First-principles data

Q: What does LAK on r2SCAN geometries give for an In atom (neighbours O at 2.02, 2.06, 2.15, 2.15 and 2.34 Å; nearest metal Ga at 3.11 Å; 4.47 Å from the defect) at an O vacancy (charge +1; the missing O was bonded to 1 Ga and 3 Zn; nearest metals Ga at 1.8 Å, Zn at 2.5 Å, Zn at 2.5 Å, Zn at 2.7 Å and Zn at 3.7 Å) in InGaZnO$_4$ in a low-density amorphous state at 5.24 g/cm³ (remark: not checked against measurements; a learned potential made the glass; the isotropic part lacks core polarization; this form is never the stable one in HSE06)?
A: The isotropic ¹¹⁵In HFCC is 58.6 MHz, the ¹¹⁵In HFCC (smallest-magnitude principal component) is 54.8 MHz, the principal ¹¹⁵In hyperfine coupling constant of intermediate magnitude is 55.4 MHz and the largest-magnitude principal value of the ¹¹⁵In hyperfine tensor is 65.7 MHz.